WC (space group P-6m2), Ge migration by the vacancy mechanism, on W's site, paired with a vacancy of W | r²SCAN | germanium Bader net charge in the minimum-energy state 1.35 e | m_Ge, lowest-energy state 0 μ_B | ΔV_rel (ground state) 1.6 Å^3 | minimum Ge-C distance in the ground state 1.87 Å
interstitially incorporated Ge in amorphous Ir₄₅Ta₅₅, largest-void insertion with ionic relaxation, mean of the per-site values | r²SCAN (remark: a learned potential made the glass) | QB(Ge) at the TS of the lowest-Ea hop -0.34 e | QTAIM atomic volume of Ge at the saddle point of the hop with the smallest migration barrier 15.1 Å^3 | local magnetic moment of Ge at the transition state of the lowest-barrier jump 0 μ_B | NN distance of Ge (saddle point, lowest-barrier hop) 2.41 Å
4H-SiC (space group P6₃mc), substitutional germanium on the silicon site next to substitutional vanadium on the silicon site, 4H polytype, charge +1, on the Si site with 4 C at 1.89 to 1.90 Å and the Si site with 4 C at 1.88 to 1.89 Å, atom: Ge with 4 C at 1.95 to 1.99 Å, part of the defect | r²SCAN | net Bader charge on Ge in the ground state 1.49 e